Computed values

With r²SCAN, we obtain for As substituting for Si (site 2 of 7) in Sn5Si7 in Cm (4.76% As) (remark: doubtful) a D(E) averaged from about 0.4 eV below to about 0.4 eV above E_F of 0.124 states/eV per atom.

Calculations on a neutral Ta_Mo center (site 1 of 2) in trigonal MoTaN₂ in P-3m1, trigonal (32-atom simulation cell, with respect to the elemental phases) with PET-OMat-S (machine-learned potential) yield a defect formation enthalpy ΔH_f of -1.01 eV.

With PBE, we obtain for an Al_Zn center (site 3 of 3) in trigonal Zn₅MgO₆ in P-3m1, trigonal (20% Al-doped) (remark: doubtful) a c of 17.04 Å and a change in average atomic volume of 9.137 %.

Calculations on a 2D sheet of orthorhombic ordered GeS₀.₅Se₀.₅ in Pmc2₁, orthorhombic (4-layer-thick film) with LDA (remark: doubtful) yield an electron affinity of 3.78 eV.

Calculations on the (11-20) face of rhombohedral ordered InP₀.₅As₀.₅ in R-3m, rhombohedral (film thickness 9.8 Å) with PBE yield a D(E) averaged from about 0.2 eV below to about 0.2 eV above E_F of 0.547 states/eV per atom.

With rev-vdW-DF2, we obtain for the (11-20) surface of ZrMoN2 in P-6m2 (4.5 Å film) a D(E) averaged from about 0.2 eV below to about 0.2 eV above E_F of 0.574 states/eV per atom.

Calculations on monoclinic Sc₂GeSiO₇ in Cm, monoclinic with PBEsol yield a mean Sc–neighbor distance (6 nearest neighbors) of 2.120 Å.

With PBEsol, we obtain for monoclinic ordered LiInSe₀.₅S₁.₅ in C2, monoclinic a calculated largest E_g near the Fermi energy of 1.965 eV and a calculated E_LUMO − E_HOMO of 1.965 eV.

With r²SCAN, we obtain for the (100) face of monoclinic PdCoSi₂ in P2₁, monoclinic (film thickness 4.6 Å) a WF of 4.75 eV.

Calculations on a neutral V_Mo center (site 1 of 2) in orthorhombic ordered W₀.₅Mo₀.₅S₁.₅Te₀.₅ in Imm2, orthorhombic (24-atom simulation cell, with respect to the elemental phases) with PBEsol (remark: doubtful: it includes the strain energy of another functional's geometry) yield a defect formation enthalpy ΔH_f of 6.44 eV.

Calculations on N substituting for O in Ag2O in P42/nnm (under -0.8% of biaxial strain in the (001) plane, 12.5% N) with PBEsol (remark: doubtful) yield a c of 4.734 Å.

Calculations on monoclinic Hf₂In₂O₇ in C2/m, monoclinic with PBE yield an a of 6.798 Å, a unit-cell edge length b of 9.231 Å, a c of 5.530 Å, a theoretical density of 6.792 g/cc, an average nearest-neighbor distance of 2.001 Å and a β (conventional cell) of 100.2 degrees.

With revPBE, we obtain for the (110) face of B2 CsCl (film thickness 8.6 Å) an ionization energy of 5.28 eV. Experimentally, CsCl (Pm-3m) has an ionisation energy of 7.71 eV (photoelectric threshold).

With PBEsol, we obtain for the (001) face of orthorhombic GaAu in Pnma, orthorhombic (film thickness 6.3 Å) a surface energy per unit area of 0.98 J/m^2.

With RPBE, we obtain for the (100) face of t-ZrO₂ (film thickness 3.6 Å) an electron affinity of 2.23 eV. Experiment gives ZrO2 (phase not stated) an electron affinity of 2.5 eV.

With PBEsol, we obtain for the (11-20) face of trigonal Y₃Si₂I in P-3m1, trigonal (film thickness 8.3 Å) a D(E) averaged from about 0.2 eV below to about 0.2 eV above E_F of 0.520 states/eV per atom.

Calculations on a thin (11-20)-oriented layer of GeTe (approx. thickness 10 Å, Pb instead of the outermost Ge) with PBEsol yield an average nearest-neighbor distance of 2.847 Å, a distance between the outermost atomic planes of 8.661 Å and a first-neighbor distance from a substitutional site to the film's host atoms of 2.948 Å.

With r²SCAN, we obtain for a neutral Ti_Hf center in trigonal TiHf₂C₃ in P-3m1, trigonal (24-atom simulation cell, with respect to the elemental phases) a defect formation enthalpy ΔH_f of 0.47 eV.

With PBEsol, we obtain for the (010) face of monoclinic V₂Hf₂CN₃ in C2/m, monoclinic (film thickness 7.7 Å) a WF of 3.72 eV.

With PBE, we obtain for HfSi3O8 in C2 a volume per atom of 18.3 A^3/atom.

Calculations on Sn2GeCSi4O16 in C2 with MACE-MPA-0 (machine-learned potential) yield a volume per atom of 15.0 A^3/atom.

Calculations on the (100) face of monoclinic ordered Sn₀.₅Si₀.₅O₂ in P2₁, monoclinic (film thickness 4.6 Å) with PBE yield an ionization energy of 8.02 eV.

With LDA, we obtain for the (100) face of orthorhombic MoNb₂N₃ in Cmcm, orthorhombic (film thickness 13.1 Å) an average nearest-neighbor distance of 2.114 Å, a height difference between the highest and lowest nuclei in the film of 11.52 Å and a separation of the closest pair of atoms of 2.027 Å.

With PBE, we obtain for the (100) face of orthorhombic Cr₃B₄ in Immm, orthorhombic (film thickness 4.4 Å) (remark: doubtful) a D(E) averaged from about 0.2 eV below to about 0.2 eV above E_F of 0.819 states/eV per atom.